Simulation summary

Calculations on the reaction Si-O + HCl → Si-Cl + H-O of one molecule with one Si-O bond in fluorosilicate glass (SiOF) with 7% F (modelled as Si36F8O68) (at one 1.59 Å bond picked as typical, with the attacked Si bonded to 1 F and 3 O, and the leaving O to 2 Si at an angle of 153° to the bond, at the transition state) with r2SCAN+rVV10 (remark: the glass is a bond-switching model; the attacked bond doesn't fully break) yield a Bader charge of the attacked Si of 3.21 e, a Bader charge of the leaving O of -1.54 e, a Bader charge of the molecule's Cl of -0.74 e and a Bader charge of the transferred H of 0.68 e.
With r2SCAN+rVV10, we obtain for the reaction Si-H + H2S → Si-SH + H2 of one molecule with one Si-H bond in Si44N62H26 model of a-SiN:H with 20% hydrogen content (at one 1.47 Å bond picked as typical, with the attacked Si bonded to 1 H and 3 N, and the leaving H to 1 Si, in the product) (remark: the glass is a bond-switching model) a Bader charge of the attacked Si of 2.99 e and a Bader charge of the molecule's S of -0.68 e.
Calculations on the reaction Si-N + H2O → Si-OH + H-N of one molecule with one Si-N bond in Si4O5N2 glass (at one 1.73 Å bond picked as typical, with the attacked Si bonded to 2 O and 2 N, and the leaving N to 3 Si at angles of 107° and 129° to the bond, at the transition state) with r2SCAN+rVV10 (remark: a learned potential made the glass; the attacked bond doesn't fully break) yield a Bader charge of the attacked Si of 3.19 e, a Bader charge of the leaving N of -2.17 e, a Bader charge of the molecule's O of -1.38 e and a Bader charge of the transferred H of 0.55 e.
Calculations on the reaction Si-N + H2 → Si-H + H-N of one molecule with one Si-N bond in hydrogenated amorphous silicon carbonitride (SiCN:H) with 39% H (modelled as Si36N22C28H54) (at one 1.77 Å bond picked for a low product, with the attacked Si bonded to 1 H, 1 N and 2 C, and the leaving N to 1 H and 2 Si at angles of 114° and 121° to the bond, before the molecule comes) with r2SCAN+rVV10 (remark: the glass is a bond-switching model) yield a Bader charge of the attacked Si of 2.83 e and a Bader charge of the leaving N of -1.95 e.